Computed values

Formula & Symmetry & System & Method & Remark & Result \\
\hline
B2 NiAl & Pm-3m & - & PBE & without LO-TO splitting & top zone-centre optical mode 293 1/cm \\
In$_4$P$_2$BiSb & Cm & - & PBE & - & cell volume per atom 32 Å³ per atom \\
Nb$_2$CN & Fd$\bar{3}$m & - & PBEsol & - & electronic DOS in a window of about ±0.4 eV centered on the Fermi energy 0.359 states/eV per atom; ΔE relative to the P4/mmm configuration -23.16 meV/atom \\
Hf$_2$N$_2$S & P6$_3$/mmc & -3% equibiaxial strain in (0001) & PET-OMat-S (machine-learned potential) & - & cell volume per atom 14 Å³ per atom \\